{"compound": "BiAsTa2O4S4", "system": "two-dimensional crystal", "method": "WC", "remark": "doubtful", "ionization energy [eV]": 6.28}
{"compound": "boron nitride", "system": "two-dimensional crystal", "method": "GGA-PBE", "ionization energy [eV]": 5.82}